Simulation summary

ScAgCs2I6 (No. 225) was studied in r²SCAN + spin-orbit coupling, where its SOC-induced valence-band spin splitting equals 0.00 meV, its spin-splitting parameter α of the valence band equals 0.00 eV Å, its spin-orbit-induced spin splitting in the conduction band equals 0.00 meV and its coefficient α of the linear-in-k spin splitting in the conduction band equals 0.00 eV Å.